First-principles data

CHGNet 0.3.0 (machine-learned potential) run on D019 Fe3Ga in P63/mmc, +3% biaxial strain in the (0001) plane finished: strain energy per atom = 9.664 meV/atom, average in-plane stress (tensile positive) = 4.010 GPa
DFT (PBEsol) run on Hf2Ge in No. 140, [001] axis strained by +1.5%, remaining dimensions unchanged finished: strain energy per atom = 3.467 meV/atom, tension-positive uniaxial stress = 3.902 GPa
DFT (PBEsol) run on PtPd2Au in No. 123, under biaxial strain of +1% in the (001) plane (remark: doubtful) finished: strain energy per atom = 1.397 meV/atom
GFN1-xTB (tight binding) run on Ti3TaC3 in No. 63, under biaxial strain of -0.8% in the (010) plane finished: strain energy per atom = 2.015 meV/atom, average in-plane stress (tensile positive) = -4.007 GPa
DFT (r2SCAN) run on rhenium triboride in No. 166, under biaxial strain of +3% in the (0001) plane (remark: doubtful) finished: strain energy per atom = 25.30 meV/atom
PET-OMat-S (machine-learned potential) run on iron(III) antimonate in No. 109, under biaxial strain of -1.2% in the (001) plane finished: strain energy per atom = 3.018 meV/atom, average in-plane stress (tensile positive) = -3.608 GPa
DFT (r2SCAN) run on In5GaP4Sb2 in No. 8, under biaxial strain of +0.8% in the (001) plane finished: strain energy per atom = 1.076 meV/atom, average in-plane stress (tensile positive) = 0.800 GPa
r2SCAN+rVV10 run on molybdenum(VI) oxide in No. 63, under biaxial strain of +1.6% in the (100) plane finished: strain energy per atom = 3.439 meV/atom, average in-plane stress (tensile positive) = 3.198 GPa
r2SCAN+rVV10 run on Hf2WS2Se4 in P3m1, +2.4% uniaxial strain along [1-100], other dimensions held finished: strain energy per atom = 5.939 meV/atom, tension-positive uniaxial stress = 3.479 GPa
DFT (PBEsol) run on Si2CN4 in No. 41, [010] axis strained by +1%, remaining dimensions unchanged finished: strain energy per atom = 1.877 meV/atom, tension-positive uniaxial stress = 4.490 GPa
rVV10 run on n-butane (C4H10), under biaxial strain of -3.6% in the (001) plane finished: strain energy per atom = 2.332 meV/atom, average in-plane stress (tensile positive) = -1.159 GPa
SevenNet-0 (machine-learned potential) run on Ge6Si5C3 in No. 8, under uniaxial strain of -2% in the [001] direction (remark: doubtful: it relaxed to a cell whose proportions differ from the given one's by over 8%) finished: strain energy per atom = 1.615 meV/atom, tension-positive uniaxial stress = -1.550 GPa
DFT (r2SCAN) run on RhSbS in No. 31, under uniaxial strain of -0.75% in the [100] direction finished: strain energy per atom = 0.508 meV/atom, tension-positive uniaxial stress = -1.035 GPa
r2SCAN+D3(BJ) run on C16H10ZnN4O2 in No. 2, [100] axis strained by +2.4%, remaining dimensions unchanged finished: strain energy per atom = 0.349 meV/atom, tension-positive uniaxial stress = 0.364 GPa
DFT (r2SCAN) run on ordered CdSnP0.5Sb1.5 in No. 5, +2.4% biaxial strain parallel to (001), zero out-of-plane strain finished: strain energy per atom = 11.23 meV/atom, average in-plane stress (tensile positive) = 2.312 GPa
DFT (PBEsol) run on ordered Sn0.5Ge0.5 in No. 38, under uniaxial strain of -1.5% in the [100] direction (remark: doubtful) finished: strain energy per atom = 1.999 meV/atom
SevenNet-0 (machine-learned potential) run on Ba2UMnS6 in No. 225, under uniaxial strain of +1.5% in the [110] direction finished: strain energy per atom = 0.986 meV/atom, tension-positive uniaxial stress = 0.844 GPa
PET-OMat-S (machine-learned potential) run on FeAu2In in No. 47, under uniaxial strain of -1.5% in the [100] direction finished: strain energy per atom = 0.493 meV/atom, tension-positive uniaxial stress = -0.561 GPa
MACE-MPA-0 (machine-learned potential) run on ordered Ba0.5Ca0.5TiO3 in No. 25, under biaxial strain of -1.2% in the (100) plane finished: strain energy per atom = 2.136 meV/atom, average in-plane stress (tensile positive) = -2.361 GPa
PET-OMAD-S (machine-learned potential) run on In3B2As5 in No. 44, under biaxial strain of +1.5% in the (100) plane finished: strain energy per atom = 4.552 meV/atom, average in-plane stress (tensile positive) = 2.221 GPa
PET-OMat-S (machine-learned potential) run on Ta2MnCuPt12 in No. 139, +1% biaxial strain parallel to (001), zero out-of-plane strain finished: strain energy per atom = 4.708 meV/atom, average in-plane stress (tensile positive) = 4.696 GPa
DFT (r2SCAN) run on Cd2ZnS2Te in P3m1, +1.5% uniaxial strain along [1-100], other dimensions held finished: strain energy per atom = 1.170 meV/atom, tension-positive uniaxial stress = 1.120 GPa
MACE-MPA-0 (machine-learned potential) run on TaNiGa in No. 63, under biaxial strain of -3% in the (010) plane finished: strain energy per atom = 15.55 meV/atom, average in-plane stress (tensile positive) = -6.129 GPa
DFT (r2SCAN) run on B1 cadmium selenide, +3.6% shear, axes [110] and [001] finished: strain energy per atom = 2.878 meV/atom, tangential stress = 1.104 GPa, ⟨vF⟩ = 3.007 10⁵ m/s
DFT (PBEsol) run on SnGeSi4N8 in Pm, -0.5% uniaxial strain along [100] finished: strain energy per atom = 0.195 meV/atom, tension-positive uniaxial stress = -0.930 GPa
DFT (PBEsol) run on Pu3Sn in P4mm, +1.5% biaxial strain in the (100) plane (remark: doubtful) finished: strain energy per atom = 3.099 meV/atom
PET-MAD-S 1.6+D3(BJ) (machine-learned potential) run on 2H-SnS2 in P-3m1, +3.6% shear strain between [1-100] and [11-20] finished: strain energy per atom = 3.860 meV/atom, tangential stress = 1.535 GPa
MACE-MPA-0 (machine-learned potential) run on ordered In0.6Al0.3Ga0.1P in No. 6, -4.5% biaxial strain parallel to (100), zero out-of-plane strain finished: strain energy per atom = 61.48 meV/atom, average in-plane stress (tensile positive) = -9.751 GPa
MACE-MPA-0+D3(BJ) (machine-learned potential) run on ordered NbReS3.5Te0.5 in No. 6, under uniaxial strain of +1.5% in the [010] direction finished: strain energy per atom = 1.329 meV/atom, tension-positive uniaxial stress = 1.491 GPa
DFT (PBEsol) run on NaScAs2O7 in C2, +2% biaxial strain in the (001) plane finished: strain energy per atom = 3.758 meV/atom, average in-plane stress (tensile positive) = 2.412 GPa
DFT (r2SCAN) run on ordered Ag2Sn0.5Si0.5STe2 in No. 8, under uniaxial strain of +1.2% in the [010] direction finished: strain energy per atom = 0.349 meV/atom, tension-positive uniaxial stress = 0.349 GPa
SG4 run on Pb2Mg2SSe3 in P4mm, -1.5% biaxial strain in the (110) plane finished: strain energy per atom = 5.367 meV/atom, average in-plane stress (tensile positive) = -2.465 GPa